First-principles data

* BaMg2Cl6 (P-31m): r²SCAN+rVV10 shifted to the HSE06 gap refractive index in the long-wavelength limit 1.68, high-frequency relative permittivity 2.81, index of refraction at 589 nm 1.70, optical anisotropy Δn in the long-wavelength limit 0.003, birefringence value (Δn) at λ = 589 nm 0.003, constringence 49
* As₃ClMn₅O₁₂ (P6₃/m, no. 176): r²SCAN+U shifted to the HSE06 gap refractive index in the long-wavelength limit 1.86, high-frequency relative permittivity 3.44, index of refraction at 589 nm 1.89, optical anisotropy Δn in the long-wavelength limit 0.019, birefringence value (Δn) at λ = 589 nm 0.019, constringence 38
* Sr6P2NBr3 (C2/m): r²SCAN+rVV10 shifted to the HSE06 gap refractive index in the long-wavelength limit 2.22, high-frequency relative permittivity 4.93, index of refraction at 589 nm 2.43, optical anisotropy Δn in the long-wavelength limit 0.024, birefringence value (Δn) at λ = 589 nm 0.071, photon energy hν at the 1 per micron onset of direct absorption 2.52 eV
* KNaO₃Te (P3̄, no. 147): r²SCAN shifted to the HSE06 gap refractive index in the long-wavelength limit 1.74, high-frequency relative permittivity 3.04, index of refraction at 589 nm 1.78, optical anisotropy Δn in the long-wavelength limit 0.104, birefringence value (Δn) at λ = 589 nm 0.116, constringence 28